Computed values

* GdScSi [I4/mmm]: r2SCAN atomic volume 23 Å3/atom
* NiGeO<sub>4</sub> [I4<sub>1</sub>md]: r2SCAN+U magnetic moment 0.0 μ_B/atom